alpha-PbO2-type SnO2 (Pbcn), +2.4% uniaxial strain along [001], other dimensions held by rigid-ion Morse (force field) -> energy relative to the unstrained cell 7.650 meV/atom, uniaxial stress, positive in tension 8.464 GPa